formula	symmetry	system	functional	remark	result
monoclinic HfO₂	-	Hᵢ-La_Hf pair, charge 0, C1 symmetry, atom: the defect's H, with 1 O, 1 Hf and 1 La as neighbours	r2SCAN	-	on-site IFC along the stiffest principal axis (rest of the lattice fixed) 43.0 eV/Å²; intermediate principal value of the onsite force-constant tensor Φ_ii (all other atoms clamped) 3.09 eV/Å²; smallest eigenvalue of the on-site force-constant matrix with all other atoms held fixed 1.61 eV/Å²; harmonic zero-point energy difference (H minus D) 88 meV
aqueous cleavage of the Si-H bond of SiH2(CH3)-H (a cluster model of hydrogen-rich SiC or SiCO) by HF	-	3 further explicit waters, etchant at 1 mol/L, direct path with no adduct	ωB97M-V/C-PCM//B3LYP-D4	this method missed its lab check	Gibbs energy of activation at 25 °C taken as the largest increase from the reactants or any preceding minimum 106.3 kJ mol⁻¹; log10 of the pseudo-first-order Eyring rate constant per bond in s⁻¹ at 25 °C and 1 mol/L etchant -5.8
tetragonal SrTiO3	I4/mcm	Tc on Ti's site, charge +1, spin 1, about C1 symmetry, nucleus: Tc with 6 O at 1.89 to 2.01 Å, part of the defect and with the most spin	r2SCAN on HSE06 geometries	not checked against measurements; some of the distortion may be the host's own	e²qQ/h of ⁹⁹Tc 19.9 MHz
the reaction Ni(tmeda)Cl2* → NiCl2* + tmeda* on Ni/Si-terminated NiSi(111) precovered with 2.6 H per nm²	-	1.54 nm² cell, tmeda: tetramethylethylenediamine	rev-vdW-DF2	this method missed its lab check on clean surfaces' barriers; the path may rise further; any barrier to entering the layer is left out; only an estimate, as no saddle converged	TS energy vs. gas-phase reactant -1.51 eV
insertion reaction WCl₅ + SiHCl → W(SiHCl₂)Cl₄ in the gas phase	-	-	ωB97X-D3(BJ)	the bond is only partly broken in the product	298 K reaction entropy at 1 bar -165.2 J/(mol K); zero-point vibrational energy contribution to the heat of reaction 11.9 kJ mol⁻¹
splitting of surface-bound SiHCl₃ into adsorbed SiHCl₂ and one chlorine adatom on the silicon-terminated (101̄2) face of TaSi₂ precovered with 6.5 iodine atoms per square nanometer	-	1.53 nm² cell	RPBE//rev-vdW-DF2	not checked against measurements; the surface itself rearranges; an adsorbed state may be short-lived; the layer rearranges into a higher form than its reference, and a lower one may exist; the search may have missed a lower arrangement of the layer	reaction energy with each species adsorbed separately 2.35 eV
amorphous In-Ga-Zn-O (In:Ga:Zn = 2:1:2)	-	O atom (bonded to 2 In and 2 Ga; 2.78 Å from the defect) at interstitial H (charge -1; as H on metal; nearest metals Zn at 1.6 Å, In at 2.1 Å, In at 2.6 Å, In at 3.0 Å and In at 3.4 Å)	r2SCAN	such values missed their lab check; a learned potential made the glass; usually not the lowest form at this charge	¹⁷O QCC (C_Q) 2.02 MHz; η (EFG) 0.30
gas-phase ligand-transfer reaction leading from VCl₄ + Al(N(CH₃)₂)3 to V(N(CH₃)₂)Cl₃ + Al(N(CH₃)₂)2Cl	-	-	ωB97X-D3(BJ)	-	first reactant's reacting V–Cl bond length 2.12 angstrom; Mayer bond order (MBO) of the reactive V–Cl bond in the first reactant 1.20; q(V) (Hirshfeld, reactant 1) 0.34 e; r(Al-N) for the reacting bond of reactant 2 1.78 angstrom; second-reactant Mayer bond order for the Al–N bond that undergoes reaction 1.11; Hirshfeld partial charge on the Al atom of the second reactant 0.58 e
Si0.5Ge0.5(100), with OH on each dimer's Si and H on its Ge, on alternate sides of the row	-	B atom (bonded to 3 Cl, and to O of the surface) of intact adsorbed BCl3, coverage 0.82 per nm²	r2SCAN on r2SCAN+rVV10 geometries	one random arrangement of the alloy	B Bader charge (ground state) 2.13 e; Q_Bader of B (final state, incl. core-hole charge) 0.88 e; change in adsorbate Bader electron population from the ground state to the core-hole state (overestimates electron transfer) 0.42
RhF₆ on the Si-terminated RhSi(011) surface (MnP type, axes b < a < c) with a precoverage of 7.6 Cl per nm²	-	1.58 nm² cell	rev-vdW-DF2	the layer rearranges into a higher form than its reference, and a lower one may exist; an adsorbed state may be short-lived; it may split as it lands	nearest surface Si distance from adsorbate F 1.66 angstrom; nearest surface Rh distance from adsorbate F 2.23 angstrom; largest Rh-F bond length inside the adsorbate 2.24 angstrom
amorphous In-Ga-Zn-O (In:Ga:Zn = 10:1:1)	-	O atom (neighbours In at 2.04 Å (which has 5 O), In at 2.11 Å (5 O), In at 2.14 Å (5 O); 2.62 Å from the defect) at an O vacancy (charge +2; the missing O was bonded to 4 In; nearest metals In at 2.1 Å, In at 2.4 Å, In at 2.4 Å, In at 2.7 Å and In at 3.6 Å)	r2SCAN with half a core hole	such values missed their lab check; a learned potential made the glass	O K-edge absorption onset shift relative to the same atom without the defect -0.30 eV; O K-edge NEXAFS centroid shift referenced to the same atom without the defect -0.02 eV
wurtzite ZnO with Na on 8.33% of the cation sites and compensating vacancies on 4.17% of the O sites	-	stress-free, one quasi-random Zn44Na4O46 cell, lowest unconstrained path found for polarization reversal in 48 formula units	HSE06 on r2SCAN+rVV10 geometries	not checked against measurements	ferroelectric switching barrier 40.4 meV per formula unit